Computed values

- 180° polarization domain wall on (314̄0) in wurtzite-structure SiC, an IDB* with a kink every 3½ cells, whose step moves those kinks: HSE06 on r2SCAN+rVV10 geometries (remark: not checked against measurements) wall energy 534.3 mJ/m², barrier for the whole wall to move one step 286.4 mJ/m²
- 180° polarization domain wall on (112̄0) in wurtzite-structure ZnSe, the armchair inversion boundary: GGA-PBEsol (remark: not checked against measurements) wall energy 159 mJ/m², barrier for the whole wall to move one step 129.1 mJ/m², change in polarization across the wall 116.8 μC/cm²